DFT results

formula  space group  functional  formation energy [eV atom⁻¹]
LaY4N5  R-3m  SevenNet-0 (machine-learned potential)  -1.6
B2 ZnZr  -  optB86b-vdW  -0.3